Calculated properties

At the PBEsol level, TaMo5N6 in C2/m (+2.4% uniaxial strain along [010], other dimensions held) shows a mean distance to the nearest neighbour of 2.169 Å, a shortest distance from N to its first shell of neighbours of 2.154 Å and a longest distance from N to its first shell of neighbours of 2.222 Å.